Calculated properties

* CdIn2SnP4 (space group I-42m): r2SCAN+rVV10, with faces that a learned potential relaxed and DFT didn't formation energy of a 5 nm nanoparticle from MLIP-relaxed slabs (no DFT relaxation) -0.076 eV per atom
* InAlSe3 (space group P61): r2SCAN+rVV10, with faces that a learned potential relaxed and DFT didn't formation energy of a 5 nm nanoparticle from MLIP-relaxed slabs (no DFT relaxation) -0.728 eV per atom
* Ce6RuTe2 (space group P-62m): r2SCAN+rVV10, with faces that a learned potential relaxed and DFT didn't formation energy of a 5 nm nanoparticle from MLIP-relaxed slabs (no DFT relaxation) -0.579 eV per atom
* Y2O3 (space group R-3c): PBEsol, with faces that a learned potential relaxed and DFT didn't formation energy of a 5 nm nanoparticle from MLIP-relaxed slabs (no DFT relaxation) -3.436 eV per atom
* K2CaTaAs3 (space group Pnma): r2SCAN, with faces that a learned potential relaxed and DFT didn't formation energy of a 5 nm nanoparticle from MLIP-relaxed slabs (no DFT relaxation) -0.625 eV per atom
* Cs2PtIn4 (space group I4/mmm): r2SCAN+rVV10, with faces that a learned potential relaxed and DFT didn't formation energy of a 5 nm nanoparticle from MLIP-relaxed slabs (no DFT relaxation) -0.144 eV per atom
* pyrochlore yttrium dititanate: r2SCAN, with faces that a learned potential relaxed and DFT didn't formation energy of a 5 nm nanoparticle from MLIP-relaxed slabs (no DFT relaxation) -3.508 eV per atom
* Ti2SnO6 (space group P-31m): PBEsol, with faces that a learned potential relaxed and DFT didn't formation energy of a 5 nm nanoparticle from MLIP-relaxed slabs (no DFT relaxation) -2.519 eV per atom
* Al2SnS4 (space group P4_32_12): r2SCAN+rVV10, with faces that a learned potential relaxed and DFT didn't formation energy of a 5 nm nanoparticle from MLIP-relaxed slabs (no DFT relaxation) -0.928 eV per atom
* PrZnAsO (space group P4/nmm): r2SCAN, with faces that a learned potential relaxed and DFT didn't formation energy of a 5 nm nanoparticle from MLIP-relaxed slabs (no DFT relaxation) -1.829 eV per atom
* LaNd2O4 (space group R-3m): r2SCAN, with faces that a learned potential relaxed and DFT didn't formation energy of a 5 nm nanoparticle from MLIP-relaxed slabs (no DFT relaxation) -3.248 eV per atom
* Ca2La3Si3 (space group P6_3/mcm), face: (0 0 1): r2SCAN+rVV10, with faces that a learned potential relaxed and DFT didn't formation energy of a 5 nm nanoparticle from MLIP-relaxed slabs (no DFT relaxation) -0.436 eV per atom